DFT results

Formula & Space group & System & Functional & Remark & Result \\
\hline
NbVS$_{4}$(100) slab & Cmmm & 12.3 Å film & PBE & - & DOS within ~0.2 eV of E$_{F}$ 0.690 states/eV per atom \\
GeBi$_{2}$Sb$_{2}$Te$_{7}$ & P3m1 & As$_\text{Te}$ defect (site 5 of 7), 1 in 21 & rev-vdW-DF2 & - & unit-cell parameter a 4.317 Å; mean dopant-site bond length (CN = 6) 2.930 Å; relative change in volume per atom -1.649 % \\
Ga$_{3}$P$_{2}$As(010) slab & Imm2 & 5.9 Å film & HSE06@PBE & - & calculated direct gap E$_{g}$,dir 1.664 eV \\
face-centered cubic lanthanum(001) slab & - & 10.3 Å film & r2SCAN & - & surface energy 0.76 J/m2 \\
MgCaC$_{4}$ & Cm & - & PBE & - & unit-cell parameter a 6.978 Å; lattice parameter b 3.676 Å; unit-cell edge length c 6.961 Å; ρ 2.173 g/cm³; average nearest-neighbour interatomic distance 1.631 Å; angle between the a and c axes of the conventional cell 105.8 deg \\
Al$_{2}$InP$_{3}$(100) slab & Imm2 & 7.9 Å film & PBEsol & - & surface energy 0.86 J/m2 \\
matlockite (PbFCl) & P4/nmm & (100)-oriented surface, 10.2 Å film & HSE06 & - & VBM depth below vacuum 7.01 eV \\
Si$_{2}$GeO$_{6}$ & C2 & - & PBE & - & ρ 3.043 g/cm³; average nearest-neighbour interatomic distance 1.645 Å; unit-cell parameter a 8.806 Å; lattice parameter b 4.999 Å; unit-cell edge length c 5.573 Å; angle between the a and c axes of the conventional cell 90.66 deg \\
SnSi$_{4}$CGe$_{4}$ & Cm & neutral V$_\text{Ge}$ defect (site 4 of 4), 30-atom cell & BLYP & - & DOS within ~0.4 eV of E$_{F}$ 0.258 states/eV per atom \\
rutile vanadium dioxide(100) slab & - & 4.5 Å film & PET-OMat-S (machine-learned potential) & - & surface energy 1.00 J/m2 \\
W$_{5}$Ti & Cmmm & - & PBE & - & DOS within ~0.2 eV of E$_{F}$ 0.489 states/eV per atom \\
Ba$_{5}$Si$_{3}$ & P4/ncc & La$_\text{Ba}$ defect (13-fold site), 1 in 20 & vdW-DF-cx & doubtful: it includes the strain energy of another functional's geometry & substitution energy 0.22 eV \\